Simulation summary

Ti4NbN5 [C2/m] was studied in r2SCAN, where its resistivity–mean free path product along the worst axis equals 8.79 ×10⁻¹⁶ Ω m².
Ca2Pd3SnGe4 [P-4m2] was studied in r2SCAN, where its density of states at the Fermi energy equals 0.33 per eV per atom.
Y3Co2Ge7 [Cmmm] was studied in r2SCAN, where its V/N equals 18.1 A^3/atom.
Within r2SCAN+rVV10, La8Sb3PTe4 [R-3m] is found to have a bare plasma frequency ωpl of 3.13 eV, a root-mean-square Fermi velocity of 5.30 ×10⁵ m/s, an electrical resistivity times electron MFP of 28.2 ×10⁻¹⁶ Ω m², a lowest free-carrier plasma energy of 2.99 eV, a largest intraband plasma frequency of 3.20 eV and a resistivity–mean free path product along the best axis of 27.2 ×10⁻¹⁶ Ω m².
Within r2SCAN+rVV10, Ca3Au2Bi3 [Cmcm] is found to have an E_form of -0.73 eV/atom.
SrNi2Al3 [Cmcm] was studied in r2SCAN, where its bare plasma frequency ωpl equals 3.37 eV, its root-mean-square Fermi velocity equals 4.19 ×10⁵ m/s, its electrical resistivity times electron MFP equals 20.0 ×10⁻¹⁶ Ω m², its lowest free-carrier plasma energy equals 3.27 eV, its largest intraband plasma frequency equals 3.52 eV and its resistivity–mean free path product along the best axis equals 15.5 ×10⁻¹⁶ Ω m².
C18H32MnN2O8P2 [P-1] was studied in r2SCAN+rVV10, where its bulk modulus B0 equals 19 GPa.
Within r2SCAN+rVV10, C10H9ClCuN2O5 [C2/m] is found to have an E_hull of 511 meV/atom, a cohesive energy of 4.68 eV/atom and a mass per unit volume of 2.01 g/cm³.